Simulation summary

HSE06 with spin–orbit coupling predicts that electron transport in triclinic Ba2GaHP4O14 (space group P-1) has a Seebeck coefficient at 900 K (doping 1e+18 per cm³) of -545 μV/K, a Seebeck coefficient at 900 K (doping 1e+19 per cm³) of -348 μV/K and a Seebeck coefficient at 900 K (doping 1e+20 per cm³) of -164 μV/K.
HSE06 with spin–orbit coupling predicts that p-type carriers in alpha-NbO2 (remark: The holes are so heavy that they may hop rather than move in bands, which the calculation assumes) has a Seebeck coefficient at 900 K (doping 1e+18 per cm³) of 718 μV/K, a Seebeck coefficient at 900 K (doping 1e+19 per cm³) of 674 μV/K, a Seebeck coefficient at 900 K (doping 1e+20 per cm³) of 478 μV/K and a Seebeck coefficient at 900 K (doping 1e+21 per cm³) of 281 μV/K.